Calculated properties

Formula	Space group	System	Method	Remark	Result
Fe2Pd9Ni	P4/mmm	neutral Fe vacancy, 48-atom cell	DFT-r2SCAN	-	mean outward relaxation of the nearest neighbours around the defect 0.004 Å; max. displacement of host atoms 0.040 Å
tetragonal Zn5SeTe4	I-4	-	DFT-r2SCAN	-	V/N 27.3 Å³ per atom
Hf2TiVO8	Pmmm	neutral O vacancy (next to 1 Hf and 2 Ti), 36-atom cell	DFT-r2SCAN	-	mean outward relaxation of the nearest neighbours around the defect 0.328 Å; max. displacement of host atoms 0.426 Å
NiAs-type PtSn	P63/mmc	Zr substituting for Sn, 1 in 16	DFT-r2SCAN	-	energy of substitution -0.97 eV
TaMoS2Se2	P3m1	-	DFT-r2SCAN	-	mean density of states in a window of roughly ±0.4 eV centred on E_F 0.339 states/eV per atom
trigonal LaY2Ga6	P-31m	-	r²SCAN+SOC	-	mean density of states in a window of roughly ±0.4 eV centred on E_F 0.399 states/eV per atom
Zr2PdH2	I4/mmm	-	DFT (LDA)	doubtful: it includes the strain energy of another functional's geometry	formation energy from the elements -0.68 eV atom⁻¹
rock-salt lead monotelluride	Fm-3m	substitutional Ta impurity at the Pb site, 1 in 16	DFT (LDA)	doubtful: the moment doesn't fit the electron count, so bands are partly filled on this k-mesh	total magnetic moment per cell 2 Bohr magnetons; maximum site-projected spin moment 1.165 Bohr magnetons